Simulation summary

tetragonal Cd1 Fe1 Np1 O6 (space group P42nm) was studied in r²SCAN+U, where its formation energy equals -1.96 eV per atom.

Within r2SCAN, monoclinic Ni1 Pt2 Sn4 (space group C2/m) is found to have a formation energy of -0.38 eV per atom.